Computed values

Ag3 Ca2 Ga1 Ge4 (P-4m2) by DFT (r2SCAN) → wavelength of the reflectance dip 560 nm, reflectance R(λ_dip) 49 %
Ga2 Tb1 (P6/mmm) by DFT (r2SCAN) → wavelength of the reflectance dip 430 nm, reflectance R(λ_dip) 43 %
ordered Ba0.5Sr0.5NiP (P-3m1) by DFT (r2SCAN) → wavelength of the reflectance dip 390 nm, reflectance R(λ_dip) 20 %
P1 Te1 Zr2 (P6_3/mmc) by DFT (r2SCAN) → wavelength of the reflectance dip 410 nm, reflectance R(λ_dip) 35 %
Bi3 Pt1 Te1 (P2_1/m) by r²SCAN+rVV10 → wavelength of the reflectance dip 510 nm, reflectance R(λ_dip) 58 %
Ca1 In5 Pd1 (P4/mmm) by DFT (r2SCAN) → wavelength of the reflectance dip 460 nm, reflectance R(λ_dip) 65 %
MgPdGa2 (Cmcm) by DFT (r2SCAN) → wavelength of the reflectance dip 520 nm, reflectance R(λ_dip) 55 %
Au4 Ca2 Sn3 Zn1 (P-4m2) by DFT (r2SCAN) → wavelength of the reflectance dip 670 nm, reflectance R(λ_dip) 54 %